DFT results

Task: estimate the SevenNet-0 (machine-learned potential) result for Au1 Pt1 Ti1 [I4mm].
Answer: second-order elastic constant C44 44.17 GPa and Hill-averaged Poisson ratio 0.425

Task: estimate the DFT-HSE06 result for Al5 As3 In1 P3 [P3m1].
Answer: calculated lowest direct bandgap 2.049 eV and orientationally averaged effective hole mass (harmonic average) 0.314 m₀